Calculations on the Si adatom on the Si-terminated (001) surface of C11b MoSi2 (bulk-terminated, minimum-surface-energy termination) with RPBE (remark: not checked against measurements; this ideal face wouldn't be stable in equilibrium; may not be converged with the cell's size) yield an E_f^eff at 300 °C (relative to stoichiometric bulk) of -0.51 eV.
With DFT (r2SCAN), we obtain for an adatom of silicon on the Si-terminated (001) facet of PdSi in the MnP structure (bulk-terminated, minimum-surface-energy termination) (remark: not checked against measurements; its lowest form is Si vacancy plus 2 × Si adatom; a lower form of the defect may exist; may depend on the cell's size; may not be converged with the cell's size; this ideal face wouldn't be stable in equilibrium) an E_f^eff at 300 °C (relative to stoichiometric bulk) of -2.23 eV.